fluorinated (111) face of bixbyite-structured In2O3 carrying 3.4 bridging fluorine atoms per square nanometer, surface In atom (bonded to 5 O; 1.5 Å below the surface's top heavy atom; one of 6 alike)
functional: r²SCAN on r²SCAN+rVV10 geometries
initial-state Bader charge of In (no core hole): 1.93 e
Bader charge on core-ionised In, counting the hole's positive charge: 2.35 e
spread of initial-state In 3d5/2 binding-energy shifts over like sites (maximum minus minimum): 0.14 eV

interstitially incorporated In in amorphous Si3N4, charge +1, mean over cells
functional: r²SCAN
remark: a learned potential made the glass; the guest binds to a flaw of the glass in some cells
Bader charge of In in the initial-state minimum before the hop: 0.90 e
net spin moment at the initial site of the migration path: 0 μB
closest-atom distance from In at the starting site for migration: 2.30 Å
network deformation energy of the glass in the initial configuration of the diffusion hop: 1.34 eV

interstitially incorporated In in amorphous SiO2, charge +1, mean over cells' lowest sites
functional: r²SCAN
remark: a learned potential made the glass
net atomic charge of In from Bader analysis: 0.92 e
net spin magnetization: 0 μB

cubic Cu (#225), substitutional indium, 108-site supercell
functional: r²SCAN
q_Bader(In): 0.43 e
minimum In-Cu distance: 2.61 Å
displacement of In from the ideal lattice site: 0.00 Å
number of atoms in the first coordination shell around In: 12
relaxation volume: 9.8 Å3
hydrostatic component of the elastic dipole, Tr(P)/3: 10.0 eV

lone In adatom on a suspended 1H-MoS2 sheet, one layer thick, with a 21.8° tilt boundary of pentagons and heptagons with S-S bonds, where it lands
functional: r²SCAN+rVV10
net atomic charge of In from Bader analysis: 0.73 e
minimum In–S distance: 2.87 Å

one In atom on free-standing pristine monolayer 1T-TiS2, where it lands
functional: r²SCAN+rVV10
net atomic charge of In from Bader analysis: 0.76 e
Hirshfeld atomic spin moment, In: 0.00 μB
net spin magnetization: 0 μB
minimum In–S distance: 2.83 Å

interstitially incorporated In in amorphous Ru50Ta50, relaxed from the largest voids, mean over sites
functional: r²SCAN
remark: a learned potential made the glass
Bader partial charge of indium at the transition state of the lowest-activation-energy hop: 0.00 e
V_B(In) at the TS of the lowest-E_a hop: 17.1 Å3
μ(In) at the saddle point, lowest-barrier hop: 0.0 μB
minimum In–neighbour separation at the saddle point of the most facile hop: 2.54 Å

cubic Mo (#229), Mo-site In at the energy barrier top for 1/2[11-1] shear on (112)
functional: r²SCAN
net atomic charge of In from Bader analysis, site nearest the fault plane: -0.11 e
nearest-neighbour distance of In at the site closest to the fault plane: 2.762 Å
indium Bader net charge away from the fault (bulk-like site): -0.08 e
d_NN(In) far from the fault: 2.805 Å
relaxation volume far from the fault: 3.9 Å3

cubic AlNi (#221), indium atom occupying an aluminum lattice site
functional: r²SCAN
q_Bader(In): 0.19 e
In magnetic moment: 0.0 μB
relaxation volume: 7.3 Å3
minimum In-Ni distance: 2.58 Å
minimum In-Al distance: 2.89 Å

In adatom on free-standing O-doped 1H-TaS2 monolayer (one upper-face S replaced by O), where it lands from below
functional: rev-vdW-DF2
net atomic charge of In from Bader analysis: 0.69 e
Hirshfeld atomic spin moment, In: 0.00 μB
net spin magnetization: 0 μB
minimum In–S distance: 2.90 Å

zinc-blende InP, native indium interstitial, charge +3, atom: In with 4 P at 2.58 Å and 6 In at 3.17 Å, part of the defect
functional: r²SCAN
ground-state partial charge on indium from Bader analysis: 0.81 e
change in In Bader charge relative to the perfect crystal: -0.01 e

amorphous InGaZnO4 with 6.9 OH per nm², surface In atom (bonded to 4 O, and to Cl of the adsorbate; 1.4 Å below the adsorbate-free surface's top heavy atom) beside intact adsorbed InCl3, coverage 0.86 per nm²
functional: r²SCAN on r²SCAN+rVV10 geometries
remark: one small patch, and a learned potential made the glass; the surface is metastable, as it has a lower form; partly dissociated, with a bond stretched by over 18%; a bond of the surface opens
initial-state Bader charge of In (no core hole): 1.90 e
Bader charge on core-ionised In, counting the hole's positive charge: 2.32 e

single indium atom on free-standing graphene with a V6 hexavacancy (one ring), where it lands
functional: r²SCAN+rVV10
net atomic charge of In from Bader analysis: 1.13 e
Hirshfeld atomic spin moment, In: 0.12 μB
net spin magnetization: 1 μB
minimum In–C distance: 2.10 Å

hydroxylated wurtzite ZnO(0001), with 5.6 bridging OH per nm², In atom (in CH4InO; bonded to O and C, and to 2 O of the surface) of the adsorbed product of the step O-InMe2* + H2O → O-InMe(OH)* + CH4 (earlier: InMe3 binds at O-H and loses Me as CH4), coverage 0.92 per nm²
functional: r²SCAN on r²SCAN+rVV10 geometries
remark: the slab has an unscreened polarization field; the product may have lower forms
initial-state Bader charge of In (no core hole): 1.62 e
Bader charge on core-ionised In, counting the hole's positive charge: 2.02 e
screening electrons gained by the adsorbate with the core hole (Bader count, which overstates charge transfer): 0.34

gaseous tris(N,N'-diisopropylformamidinato)indium (In(iPr-fmd)3), In atom (bonded to 6 N), isolated molecule
functional: r²SCAN on r²SCAN+rVV10 geometries
initial-state Bader charge of In (no core hole): 1.80 e
Bader charge on core-ionised In, counting the hole's positive charge: 2.18 e

cubic InAs (#216)
functional: r²SCAN
Bader charge of In (on the site beside 4 As): 0.83 e
Bader charge of As (on the site beside 4 In): -0.83 e

In adatom on free-standing O-doped 1H-MoTe2 monolayer (one upper-face Te replaced by O), where it lands from below
functional: r²SCAN+rVV10
net atomic charge of In from Bader analysis: 0.54 e
Hirshfeld atomic spin moment, In: 0.01 μB
net spin magnetization: 1 μB
minimum In–Te distance: 3.11 Å

interstitially incorporated In in amorphous Ta2O5, charge +1, mean over cells' lowest sites
functional: r²SCAN
remark: a learned potential made the glass
net atomic charge of In from Bader analysis: 0.92 e
net spin magnetization: 0 μB

hexagonal CdS (#186), In substituting for Cd at the I2 intrinsic stacking fault on (0001), charge +1
functional: r²SCAN
net atomic charge of In from Bader analysis, site nearest the fault plane: 1.36 e
nearest-neighbour distance of In at the site closest to the fault plane: 2.492 Å
indium Bader net charge away from the fault (bulk-like site): 1.37 e
d_NN(In) far from the fault: 2.49 Å

In adatom on a free-standing 1T-HfS2 monolayer with a nearest-neighbour S divacancy across the layer, one vacancy in the top and one in the bottom face, where it lands
functional: r²SCAN+rVV10
net atomic charge of In from Bader analysis: 0.34 e
minimum In–Hf distance: 3.37 Å

hexagonal SiC (#186), substitutional In on the Si site at the (4,1) stacking fault on the (0001) plane, 4H polytype, Zhdanov numbers counted towards the Si face, charge -1
functional: r²SCAN (VASP)
net atomic charge of In from Bader analysis, site nearest the fault plane: 1.2 e
d_min(In–C) at the site closest to the fault plane: 2.119 Å
off-site shift Δr(In) at the site closest to the fault: 0.00 Å
indium Bader net charge away from the fault (bulk-like site): 1.2 e
minimum In–C distance far from the fault plane: 2.121 Å
distance of the In atom from its ideal site in the bulk-like region far from the fault: 0.00 Å

CuAu-type GaInAs2, gallium vacancy defect, In and Ga in alternate (001) planes (the real alloy is mostly random), charge -3, atom: In with 4 As at 2.59 to 2.66 Å, 4.1 Å from the defect
functional: r²SCAN
ground-state partial charge on indium from Bader analysis: 0.67 e
change in In Bader charge relative to the perfect crystal: -0.04 e

In interstitial in hydrogenated amorphous silicon carbonitride (a-SiCN:H, 39 at.% H), charge 0, mean over cells' lowest sites
functional: r²SCAN
remark: the glass is a bond-switching model
net atomic charge of In from Bader analysis: 0.26 e
net spin magnetization: 1 μB

pristine (010) facet of Pnma NiSi (smallest lattice constant b), In atom (in CH3In; bonded to C, and to 2 Ni and 2 Si of the surface) of reacted InMe3 (split into CH3In (on Ni and Si) and 2 × CH3 (on Si)), coverage 0.89 per nm²
functional: r²SCAN on r²SCAN+rVV10 geometries
remark: the thin slab distorts; the surface is metastable, as it has a lower form; other products may be lower
initial-state Bader charge of In (no core hole): 0.71 e
Bader charge on core-ionised In, counting the hole's positive charge: 0.67 e
screening electrons gained by the adsorbate with the core hole (Bader count, which overstates charge transfer): 1.03